Computed values

| Compound | Symmetry | Case | Functional | Remark | ¹⁰⁵Pd isotropic hyperfine coupling constant A_iso [MHz] | ¹⁰⁵Pd axial hyperfine constant b (with A∥ = a + 2b) [MHz] |
|---|---|---|---|---|---|---|
| rutile TiO₂ | P4₂/mnm, no. 136 | palladium-for-titanium substitution, charge -2, spin 1, about D2h symmetry, nucleus: Pd with 6 O at 2.10 to 2.16 Å, part of the defect and with the most spin | DD-PBE0 on HSE06 geometries | transition-metal guests' couplings missed their lab check; the orbital term is left out, and may be large | 76.2 | 3.44 |